Computed values

When the initially bare amorphous InGaZnO4 surface at an adsorbed HF coverage of 7.7 nm⁻² (surface unit cell of 1.16 nm²) is calculated with r2SCAN+rVV10 (remark: a rebuilt layer, which a real surface needn't reach; one patch of a glass that a learned potential made), the N_broken (back bonds, per cell) is 7.

When one Ar atom in a-Si:H supercell of composition H12Si108 (hydrogen atomic fraction 10%) (migration bottleneck of one amorphous cell, 11 Si in the ring, nearest atom of the unperturbed glass 0.77 Å from the centre, shortest contact Ar···H = 2.27 Å, at the saddle point) is calculated with r2SCAN+rVV10 (remark: a learned potential made the glass), the maximum guest harmonic frequency in the frozen-host approximation is 260 1/cm and the harmonic wavenumber ν̃ of the 2nd highest guest mode in a rigid glass matrix is 170 1/cm.

We ran r2SCAN ΔSCF on interstitial F in diamond cubic Si (charge -1, atom: F with 10 Si at 2.31 to 2.77 Å, part of the defect) (remark: such values missed their lab check, which had only other elements; one k-point can split like atoms by about 0.3 eV) and found that its F 1s binding energy minus that of interstitial fluorine in charge state +1 is -5.49 eV, its initial-state term of ΔE_B(F 1s) (reference: interstitial F, defect charge +1) is -4.52 eV and its F 1s XPS shift due to final-state effects (referenced to interstitial fluorine in the +1 charge state) is -0.97 eV.

We ran ωB97M-V/SMD//B3LYP-D4 on the fifth intermediate in the aqueous cleavage of the Si-N bond of Si(NH2)F2-NH2 (a cluster model of silicon nitride) by HF with H3O⁺ (3 further explicit waters, etchant at 1 mol/L, its parts already together, associative path; at this point: adduct) and found that its Wiberg bond order between the central Si and the leaving N is 0.46, its charge of the central Si in Knizia's intrinsic atomic orbital scheme is 1.94 e, its IAO partial charge of the leaving nitrogen atom is -0.76 e and its WBI of the newly formed Si–O bond is 0.54.

When the aqueous cleavage of the Al-N bond of Al(OH)2(H2O)-NHAl(OH)2(H2O) (a cluster model of AlN) by H2O2 (keeping its O-O bond) (3 extra explicit H2O, [etchant] = 1 M, incoming ligand coordinates to the metal first) is calculated with r2SCAN-D4/SMD//B3LYP-D4 (remark: this method missed its lab check; includes the metal's uptake of water; the metal may hold too few waters; forms with a further bridge, which can be much lower, were left out), the Gibbs energy ΔG of the post-reactive complex relative to the reactants at infinite separation (25 °C) is -37.7 kJ/mol.

When an O atom (bonded to 3 Hf at 2.04 to 2.11 Å; 2.5 Å from the defect's centre; 4.0 Å into the monoclinic HfO2(010) from the electrode's outer plane) at F on O's site (1.6 Å into the monoclinic HfO2(010) from the electrode's outer plane) in a stack of m-HfO2(010) with TiN(001) top and bottom electrodes and 7.5 additional O atoms per nm² is calculated with r2SCAN ΔSCF (remark: atoms' shifts narrowly missed their lab check; one small model of the interface; the oxide's binding energies are probably too high), the Fermi-level-referenced O 1s binding energy (calibrated with one measured line) is 530.72 eV.

When the reaction Hf-N-H* + SiH2Cl2 → Hf-N-SiH2Cl* + HCl (next cycle's ligand exchange; following N-H* + HfCl4 → N-HfCl3* + HCl and then N-HfCl3* + NH3 → N-HfCl2(NH2)* + HCl and then N-HfCl2(NH2)* + NH3 → N-HfCl(NH2)2* + HCl and then N-HfCl(NH2)2* + NH3 → N-Hf(NH2)3* + HCl; the grafted Hf is bonded to one N and two NH2 of the surface) on β-Si3N4(0001) with 6.0 NH2 and 6.0 NH per nm² (1.50 nm² cell) is calculated with r2SCAN+rVV10 (remark: this method missed its lab check on barriers; a barrierless path may exist; other bonds change too; the saddle covers only part of the step), the surface reaction barrier from the adsorbed reactant, E_act is 0.76 eV, the E_TS − E(separated reactants) is -1.03 eV, the reverse barrier from the adsorbed products is 0.15 eV and the overall energy barrier including desorption (largest rise from any state to a later one) is 1.64 eV.

When attack by OH⁻(aq) on the SiON model cluster Si(NH2)(OH)2-OSiH3 with rupture of the Si–O bond (3 additional explicit H₂O, etchant at 1 mol L⁻¹, associative reaction path) is calculated with ωB97M-V/SMD//B3LYP-D4 (remark: this method missed its lab check), the electronic energy change on forming the reactant complex from the isolated reactants is -87.4 kJ/mol, the ΔE_el(separated reactants → TS1, Si–O formation + H transfer) is -33.5 kJ/mol, the electronic energy change on forming the intermediate adduct from the isolated reactants is -82.3 kJ/mol, the relative electronic energy of TS2 (Si-O scission, separated reactants as zero) is -53.5 kJ/mol and the ΔE_el(separated reactants → product complex) is -90.1 kJ/mol.